Within HSE, an O vacancy near the interface of ZrO₂/SiO₂ on Si(001) (0.4 Å inside a-SiO₂, from interface 3, the second interface of SiO₂ with ZrO₂, site with 1 Si + 2 Zr neighbours) (remark: one site in one model; this method missed its lab check) is found to have an isotropic Zr-91 hyperfine coupling constant of the atom with the largest spin density, charge state +1 of 50.7 MHz.